First-principles data

At the r²SCAN level, ScOs2 (space group P63/mmc) shows a reflectivity (450 nm) of 57 %, a reflectivity (550 nm) of 61 %, a reflectivity (633 nm) of 64 % and a reflectivity (650 nm) of 63 %.